Computed values

r2SCAN+rVV10 gives Ir5BeZn2GaAl in P4mm, no. 99 (partner: Cu(111)) a r2SCAN+rVV10 work of adhesion Wad with Cu(111) of 4.22 J m⁻².
r2SCAN+rVV10 predicts that Ta4C2N in P-3m1, no. 164 (partner: Cu(111), face: (0 0 1)) has a r2SCAN+rVV10 work of adhesion Wad with Cu(111) of 4.52 J m⁻².